mBEEF predicts that Ta3NbC2N2 (space group P3m1, trigonal) has a density of states N(E) averaged over approximately EF ± 0.4 eV of 0.559 states/eV per atom.

WC gives Li2TlICl2 (space group I-42m) a formation energy per atom of -1.5 eV atom⁻¹.

HSE06 predicts that K3InF4 (space group R3m, rhombohedral) has a computed VBM–CBM gap of 3.8 eV.

PET-OMAD-S (machine-learned potential) gives the (1 0 1) Zr4TiZn5 surface (space group P4/mmm, tetragonal) (12.7 Å thick film) a γ_surf of 1.9 J m⁻².

r²SCAN+D3(BJ) gives a sheet of W2S3Te (space group Cm) (3 layers) a mean nearest-neighbour distance of 2.453 Å, a distance between the outermost atomic planes of 16.72 Å and an average layer-to-layer distance of 6.613 Å.

PBEsol predicts that the Sb_{Ta} defect in Ba2TaRuO6 (space group Fm-3m, cubic) (substituted fraction x = 1/4) has a density of states N(E) averaged over approximately EF ± 0.4 eV of 0.389 states/eV per atom, a spin polarization P close to the Fermi level of -41.98 %, a total magnetic moment per cell of 4.161 μB and a largest local spin magnetic moment μ_spin of 0.681 μB.

PET-OMAD-S (machine-learned potential) gives Sc2BiSe (space group R3m, rhombohedral) a frequency of the lowest Γ-point optical mode (negative values denote imaginary frequencies) of 98.44 cm⁻¹.

PBEsol gives Hf3NbO (space group R-3m, rhombohedral) an average volume per atom of 17 A^3/atom.